DFT results

[ωB97M-V//ωB97X-D3(BJ)] gas-phase ion-pair formation e⁻ + La(NH2)(OEt)2 → La(NH2)(OEt)⁺ + OEt⁻ + e⁻ (remark: not checked against measurements): thermodynamic threshold (T = 0 K) = 7.84 eV
[B2GP-PLYP-D3(BJ)//ωB97X-D3(BJ)] the gas-phase dissociative ionization e⁻ + Co(MeCp)(chd) → Co(chd) + MeCp⁺ + 2 e⁻, chd: 1,3-cyclohexadiene (remark: not checked against measurements; the double hybrid and the other functionals disagree; a ground state's spin is unsure; spin-contaminated): thermodynamic threshold (T = 0 K) = 13.82 eV
[ωB97M-V//ωB97X-D3(BJ)] gas-phase ion-pair formation e⁻ + AsH(NEt2)2 → AsH(NEt2)⁻ + NEt2⁺ (rearranged) + e⁻ (remark: not checked against measurements): thermodynamic threshold (T = 0 K) = 6.36 eV
[r2SCAN-D4//ωB97X-D3(BJ)] gas-phase dissociative ionization e⁻ + Ti(OMe)4(OMe2) → Ti(OMe)4⁺ + Me2O + 2 e⁻ (remark: not checked against measurements): thermodynamic threshold (T = 0 K) = 8.93 eV
[ωB97M-V//ωB97X-D3(BJ)] gas-phase ion-pair formation e⁻ + AsMe2(tBu) → AsMe2⁻ + tBu⁺ + e⁻ (remark: not checked against measurements): thermodynamic threshold (T = 0 K) = 8.41 eV
[PBE0-D3(BJ)//ωB97X-D3(BJ)] gas-phase dissociative ionization e⁻ + Cu(thd)2 → Cu(thd) + thd⁺ (rearranged) + 2 e⁻, thd: 2,2,6,6-tetramethyl-3,5-heptanedionato (remark: not checked against measurements): thermodynamic threshold (T = 0 K) = 9.48 eV
[B2GP-PLYP-D3(BJ)//ωB97X-D3(BJ)] gas-phase dissociative ionization e⁻ + W(CO)4(thf) → W(CO)3(thf) + CO⁺ + 2 e⁻, thf: tetrahydrofuran (remark: not checked against measurements): thermodynamic threshold (T = 0 K) = 15.97 eV
[B2GP-PLYP-D3(BJ)//ωB97X-D3(BJ)] gas-phase dissociative electron attachment e⁻ + Sc(SMe)3 → Sc(SMe)2 + SMe⁻ (remark: not checked against measurements): thermodynamic threshold (T = 0 K) = 2.20 eV